First-principles data

Y3GaSe4S2 (P1) | HSE06 hybrid DFT | calculated minimum vertical band gap 2.567 eV
BaCdAsF (P4/nmm), -0.75% uniaxial strain along [001] | r2SCAN meta-GGA | calculated minimum vertical band gap 1.279 eV
Cs2PdHg2Cl8 (C2/m), on the lattice of Tl2PdHg2Cl8 | HSE06 hybrid DFT | calculated minimum vertical band gap 3.296 eV
Lu2OS2 (P21/c), at 7.5 GPa | HSE06 hybrid DFT | calculated minimum vertical band gap 3.719 eV
LiBa2CuSb2 (P-6m2) | HSE06 hybrid DFT | calculated minimum vertical band gap 1.101 eV
Zn2MoO4 (C2/c) | HSE06 hybrid DFT | calculated minimum vertical band gap 1.487 eV
Na2SiMoN4 (I-4) | HSE06 hybrid DFT | calculated minimum vertical band gap 3.722 eV
Ga6AlInAs7Sb (Cm), -1.5% uniaxial strain along [001] | LAK | calculated minimum vertical band gap 1.129 eV
IrTe6Br3 (R-3c), +1.5% uniaxial strain along [0001] | HSE06@PBE | calculated minimum vertical band gap 1.698 eV
CBrN (P4/nmm), at 0.5 GPa | DD-PBE0 | calculated minimum vertical band gap 8.762 eV
Si8H19AlCl2N2 (P21) | HSE06+D3 | calculated minimum vertical band gap 4.431 eV
K4AuCuAsP (Cm), at 2 GPa | N12 | calculated minimum vertical band gap 1.207 eV
Bi3SbSeTe5 (R3m), +1% biaxial strain in the (0001) plane | r²SCAN+D3(BJ) | calculated minimum vertical band gap 0.525 eV
Mg3Sc2O6 (R3m) | DFT (PBEsol) | calculated minimum vertical band gap 2.816 eV
Hg3Ga2O6 (R-3c) | optB88-vdW | calculated minimum vertical band gap 1.814 eV
AlPb2TaO6 (I4/m), at 6 GPa | AM05 | calculated minimum vertical band gap 2.643 eV
Ga2AlN2P (Imm2) | HSE06 hybrid DFT | calculated minimum vertical band gap 1.270 eV
RbLiCuAs (P21/m), +1% biaxial strain in the (001) plane | DFT (PBEsol) | calculated minimum vertical band gap 0.777 eV
W2CrSe4Te2 (P3m1), at 2 GPa | DFT-LDA | calculated minimum vertical band gap 0.692 eV
Na2CdGeO4 (I-4) | HSE06 hybrid DFT | calculated minimum vertical band gap 3.977 eV
Na2O8IBr (I-4m2) | DD-r²SCANH | calculated minimum vertical band gap 6.658 eV
ordered Mg0.25Hg0.75Se (C2/m) | optPBE-vdW (remark: doubtful: the gap is so narrow that the bands may be crossed or inverted) | calculated minimum vertical band gap 0.589 eV
Cs2InBiI6 (Fm-3m), -3% biaxial strain in the (111) plane | evGW0@PBEsol | calculated minimum vertical band gap 1.035 eV
CH4N2O (P21/c) | HSE06+D3 | calculated minimum vertical band gap 6.357 eV
Na2AlBO4 (I-4) | DD-r²SCANH | calculated minimum vertical band gap 8.841 eV
Tl2GeSe3 (P-1), +1.5% biaxial strain in the (001) plane | HSE06 hybrid DFT | calculated minimum vertical band gap 2.051 eV | hole effective mass m_h* harmonically averaged over directions 0.652 m_0; vs lab value: unstrained Tl2GeSe3 (triclinic, P-1): band gap 1.7 eV
Zn2Al2N2SO (Pm), on the lattice of Zn2Ga2N2SO | HSE06 hybrid DFT | calculated minimum vertical band gap 2.018 eV | hole effective mass m_h* harmonically averaged over directions 0.562 m_0
anti-Ruddlesden–Popper Ca4As2O (I4/mmm), +1.5% biaxial strain in the (100) plane, other dimensions held | HSE06 hybrid DFT | calculated minimum vertical band gap 2.219 eV | strain-induced change in total energy 4.494 meV per atom | average in-plane stress (σ_xx + σ_yy)/2 (tensile > 0) 2.151 GPa
C4H2N10O7 (Pc), at 3 GPa | HSE06+D3(BJ) (remark: doubtful: the cell isn't fully relaxed) | calculated minimum vertical band gap 3.468 eV | hole effective mass m_h* harmonically averaged over directions 2.700 m_0
Rb2ZnHgF6 (Fm-3m) | HSE06 hybrid DFT | calculated minimum vertical band gap 3.707 eV
hexasodium disilicate (Na6Si2O7) (P2/c) | GW (G0W0 from r²SCAN) | calculated minimum vertical band gap 6.221 eV
MgHg3STe3 (R3m) | M06 | calculated minimum vertical band gap 0.700 eV